DFT results

Q: What does DFT-r2SCAN give for a (111)-oriented surface of cubic Rh6Mn2B (Fm-3m, #225) (13.4 Å thin film)?
A: The γ_surf is 2.06 J/m².

Q: What does HSE12s give for the (101) surface of Sc2RuZn2 (I4/mmm) (9.4 Å film) (remark: doubtful: it includes the strain energy of another functional's geometry)?
A: The γ_surf is 1.80 J/m².

Task: estimate the PET-OMat-S (machine-learned potential) result for a (110)-oriented surface of tetragonal Ni2WTi3 (P4/mmm, #123) (6.6 Å thin film).
Answer: γ_surf 2.07 J/m²

Task: estimate the PET-OMat-S (machine-learned potential) result for the (100) surface of Ni3Fe (P4/nmm) (4.9 Å film).
Answer: γ_surf 2.46 J/m²

Task: estimate the DFT-r2SCAN result for a (101)-oriented surface of tetragonal NbLaO4 (I4_1/a, #88) (4.9 Å thin film).
Answer: γ_surf 0.92 J/m²

Task: estimate the mBEEF result for the (101) surface of PbSnSe2 (P4/nmm) (8.0 Å film) (remark: doubtful: it includes the strain energy of another functional's geometry).
Answer: γ_surf 0.18 J/m²

Task: estimate the DFT-r2SCAN result for a (11-20)-oriented surface of trigonal Mo3W2Nb4 (P-3m1, #164) (6.8 Å thin film).
Answer: γ_surf 2.96 J/m²

Q: What does HISS give for a (110)-oriented surface of tetragonal AuVNb2 (P4/mmm, #123) (9.1 Å thin film) (remark: doubtful: it includes the strain energy of another functional's geometry)?
A: The γ_surf is 2.09 J/m².

Task: estimate the DFT-PBEsol result for a (110)-oriented surface of tetragonal Au2MnMg (P4/mmm, #123) (6.8 Å thin film).
Answer: γ_surf 1.12 J/m²

Task: estimate the DFT (LDA) result for a (10-10)-oriented surface of trigonal Cu5Ni (P-3m1, #164) (6.5 Å thin film) (remark: doubtful: it includes the strain energy of another functional's geometry).
Answer: γ_surf 2.61 J/m²

Task: estimate the vdW-DF2 result for a (010)-oriented surface of monoclinic CoTiSi (P2_1/m, #11) (3.6 Å thin film) (remark: doubtful: it includes the strain energy of another functional's geometry).
Answer: γ_surf 1.99 J/m²

Q: What does DFT-PBEsol give for the (11-20) surface of CdAl4As4Se (R3m) (8.1 Å film)?
A: The γ_surf is 0.67 J/m².

Task: estimate the vdW-DF2 result for a (001)-oriented surface of orthorhombic ordered PbS0.2Se0.4Te0.4 (Immm, #71) (11.0 Å thin film) (remark: doubtful: it includes the strain energy of another functional's geometry).
Answer: γ_surf 0.51 J/m²

Task: estimate the DFT-HSE06 result for a (0001)-oriented surface of rhombohedral Ag6Au8Pt (R-3, #148) (11.6 Å thin film) (remark: doubtful: it includes the strain energy of another functional's geometry).
Answer: γ_surf 0.89 J/m²

Q: What does DFT (LDA) give for a (100)-oriented surface of orthorhombic AlAsO4 (Cmmm, #65) (6.0 Å thin film) (remark: doubtful: it includes the strain energy of another functional's geometry)?
A: The γ_surf is 2.34 J/m².

Task: estimate the DFT-PBEsol result for a (110)-oriented surface of tetragonal Rh4Cr (I4/m, #87) (4.2 Å thin film).
Answer: γ_surf 3.06 J/m²